Relaxed structures from a DFT study of cleavage through a sheet of Zr on Cu sites in the (100) plane of Cu (Fm-3m); 3.92 Zr per nm² or 1 per 4 primitive cells of the plane, neutral cell, cut between atomic planes 1.79 Å apart

They can include metastable forms, forms that only their symmetry keeps from distorting, and reference structures, such as a clean host or a free molecule. Many lattices were held, and may come from another functional. Learned potentials proposed many of the starting structures, and made any amorphous part.

A slab (31 Cu and 1 Zr atoms), relaxed in r2SCAN with the first 8 atoms held:
32
Lattice="5.0534 0 0 0 5.0534 0 0 0 25" pbc="T T F"
Cu 0 0 11.61
Cu 2.527 0 11.61
Cu 0 2.527 11.61
Cu 2.527 2.527 11.61
Cu 1.263 1.264 13.397
Cu 3.79 1.264 13.397
Cu 1.263 3.79 13.397
Cu 3.79 3.79 13.397
Cu 1.265 1.266 6.302
Cu 3.788 1.266 6.302
Cu 1.265 3.788 6.302
Cu 3.788 3.788 6.302
Cu 0 0 8.027
Cu 2.527 0 8.032
Cu 0 2.527 8.032
Cu 2.527 2.527 8.034
Cu 1.262 1.262 9.823
Cu 3.791 1.262 9.823
Cu 1.262 3.792 9.823
Cu 3.791 3.792 9.823
Cu 0 0 15.184
Cu 2.527 0 15.179
Cu 0 2.527 15.179
Cu 2.527 2.527 15.17
Cu 1.257 1.257 16.969
Cu 3.796 1.257 16.969
Cu 1.257 3.797 16.969
Cu 3.796 3.797 16.969
Cu 2.527 0 18.658
Cu 0 2.527 18.658
Cu 2.527 2.527 18.809
Zr 0 0 19.242

A periodic cell of the crystal with a sheet of the guest (Cu31Zr), relaxed in r2SCAN with its height free:
{"group": "P4/mmm", "cell": {"a": 5.053, "c": 14.673}, "sites": [["Cu", "1a", 0, 0, 0], ["Cu", "1c", 0.5, 0.5, 0], ["Cu", "1d", 0.5, 0.5, 0.5], ["Cu", "2e", 0, 0.5, 0.5], ["Cu", "2f", 0, 0.5, 0], ["Cu", "2g", 0, 0, 0.2474], ["Cu", "2h", 0.5, 0.5, 0.2403], ["Cu", "4i", 0, 0.5, 0.2445], ["Cu", "8r", 0.2486, 0.2486, 0.122], ["Cu", "8r", 0.2565, 0.2565, 0.3674], ["Zr", "1b", 0, 0, 0.5]]}
